r²SCAN+rVV10 run on BaCoGa6 in P4/mmm, Ni substitutional on Co, 1 of 4 replaced finished: substitution energy = -0.86 eV